Simulation summary

r2SCAN meta-GGA gives Hf2CO2 [P-3m1] a formation energy of -2.55 eV per atom. r²SCAN+rVV10 predicts that CsPrZnS3 [Cmcm, No. 63] has a formation energy of -1.73 eV per atom.